Calculated properties

DFT-PBEsol predicts that MgPtPdSi (F-43m) has a ΔH_f of -0.66 eV/atom.